V2Si2O7 [Fd-3m] was studied in DFT-PBEsol, where its mean electron effective mass equals 1.28 electron masses.
Within DFT-r2SCAN, lead metatantalate [Pmma] is found to have a mean electron effective mass of 0.65 electron masses.
C4H9N7 [P21/m] was studied in HSE06+D3(BJ), where its mean electron effective mass equals 1.87 electron masses.
ordered Cd0.8Hg0.2Se [I-4] was studied in SCAN+rVV10, where its mean electron effective mass equals 0.05 electron masses.
PbMgAsO4F [C2/c] was studied in DFT-HSE06, where its mean electron effective mass equals 0.93 electron masses.
CaAgTeBr [R-3m] was studied in DFT (LDA), where its mean electron effective mass equals 0.23 electron masses.
delafossite silver aluminate [R-3m] (-0.75% uniaxial strain along [11-20]) was studied in DFT (LDA), where its mean electron effective mass equals 0.51 electron masses.
GaInB2P4 [C2] (C2 order) was studied in DFT-r2SCAN, where its mean electron effective mass equals 0.27 electron masses.